DFT results

| compound | symmetry | case | theory | remark | equilibrium vacancy-mechanism diffusion activation energy Q, measured from its lowest-energy site [eV] |
|---|---|---|---|---|---|
| Hf | #194 | Au dissolved | RPBE on r2SCAN geometries | the same calculation in r2SCAN missed its lab check on differences between solutes | 2.86 |
| Ta | #229 | Ir dissolved | PBEsol on r2SCAN geometries | the same calculation in r2SCAN missed its lab check on differences between solutes | 5.02 |
| Nb | #229 | Cd dissolved | DFT (r2SCAN) | this method missed its lab check on differences between solutes | 3.27 |
| Al | #225 | Ni dissolved | PBEsol on r2SCAN geometries | the same calculation in r2SCAN missed its lab check on differences between solutes | 1.62 |